Computed values

Q: What does PBEsol give for an isolated Mo adatom at a close-packed step edge of Pd(100) (remark: the same calculation in r2SCAN+rVV10 missed its lab check on metal adatoms; one such structure, met by chance)?
A: The adsorption energy from the free atom, once it has entered or rearranged the surface is -7.504 eV.

Task: estimate the r2SCAN with HSE06 band edges result for Nb at the Al position in monoclinic Al7 N8 Sc1 (Cm, No. 8) (an ordered alloy, on the 2a site with 4 N neighbours at a mean 1.91 Å, in the growth that favours it most, with chemical potentials relative to the elements of -0.39 eV for Nb and -0.51 eV for Al) (remark: the host itself is unstable; the chemical potentials are unsure; the defect may not keep this charge in a larger cell; an unsure finite-size correction; not checked against measurements).
Answer: formation energy with Fermi level at valence band top (charge -3) 19.52 eV